beta-silicon nitride, Cd_{Si}, charge -2
functional: r²SCAN
distance from Cd to N (the 2 nearest N): 2.07 Å
stretching force constant between Cd and N (the 2 nearest N): 12.2 eV/Å²
distance from Cd to N (the 3rd to 4th nearest N): 2.09 Å
stretching force constant between Cd and N (the 3rd to 4th nearest N): 10.8 eV/Å²